First-principles data

silver gold gallium fluoride (Ag$_2$AuGaF$_6$) (C2/m, no. 12); HSE06 hybrid DFT; m$_e$* 0.87 m₀
InSbS$_3$ (C2/m, no. 12), two-dimensional structure, number of layers: 2; DFT-LDA; m$_e$* 0.33 m₀
MgSnSb2 (I-42d); vdW-DF3-opt1 (remark: doubtful: the gap is so narrow that the bands may be inverted); m$_e$* 0.03 m₀
ordered Hf$_{0.5}$Ti$_{0.5}$S$_2$ (P2$_1$, no. 4); r2SCAN meta-GGA; m$_e$* 0.77 m₀
Ca$_3$PClI$_2$ (P4/mmm, no. 123); PBEsol+D3(BJ); m$_e$* 0.30 m₀
GaAl4PAs4 (Imm2); DFT-LDA (remark: doubtful); m$_e$* 0.32 m₀
In$_3$Al$_2$LiS$_4$Se$_4$ (P$\bar{4}$, no. 81); SCAN+rVV10; m$_e$* 0.24 m₀
lonsdaleite (C) (P63/mmc); TPSS; m$_e$* 0.37 m₀; vs measured: C (diamond, Fd-3m): electron mass 0.386 m_e (single crystal, conductivity, time-resolved cyclotron resonance)
KFr$_3$Br$_3$Cl (Amm2, no. 38); DFT (PBEsol); m$_e$* 0.34 m₀
sodium mercury fluoride (NaHgF$_3$) (R3c, no. 161); DFT (PBEsol); m$_e$* 0.47 m₀
magnesium zinc nickel oxide (Mg$_2$ZnNiO$_4$) (Cmmm, no. 65); r2SCAN meta-GGA (remark: not the ground state); m$_e$* 0.93 m₀
Ga$_4$Al$_2$P$_5$As (P1, no. 1); r2SCAN meta-GGA; m$_e$* 0.41 m₀